First-principles data

* Ni(Me-amd)2 adsorbed on Ni/Si-terminated NiSi(111) precovered with 5.2 Cl per nm², 1.54 nm² cell, Me-amd: N,N'-dimethylacetamidinate: rev-vdW-DF2 (remark: the layer rearranges into a higher form than its reference, and a lower one may exist; the search may have missed a lower arrangement of the layer) d(C–C) in the adsorbate 1.50 angstrom
* reaction intermediate for Ga–N bond cleavage by F⁻ in Ga(OH)F(H₂O)-NHGa(OH)₂(H₂O) (GaN cluster model) in aqueous solution, 3 further explicit waters, etchant at 1 mol/L, a path on which the metal first binds the new group; at this point: with the bond whole and a new group other than water on the metal: ωB97M-V/SMD//B3LYP-D4 Wiberg bond index of the Ga–N bond to the leaving group 0.55, intrinsic atomic orbital (IAO) charge on the Ga center 1.44 e, IAO charge on the leaving N -0.96 e
* splitting of surface-bound SiHCl₃ into adsorbed SiHCl₂ and one chlorine adatom on the silicon-terminated (10-12) face of NbSi₂ precovered with 5.2 iodine atoms per square nanometer, lateral cell area: 1.53 nm²: rev-vdW-DF2 (remark: this method missed its lab check on clean surfaces' barriers; the surface itself rearranges) forward activation barrier from the adsorbed reactant 1.58 eV
* AlTiN₂ (space group #141), argon trapped by the nitrogen vacancy: RPBE on rescaled r2SCAN geometries (remark: not checked against measurements; the small cell strains the interstitial, raising its energy) log₁₀(N_vac/N_host) for a trapped Ar fraction of 0.5 at T = 100 °C -71.8, log₁₀(N_vac/N_host) for a trapped Ar fraction of 0.5 at T = 400 °C -39.9, log₁₀(N_vac/N_host) for a trapped Ar fraction of 0.5 at T = 800 °C -25.0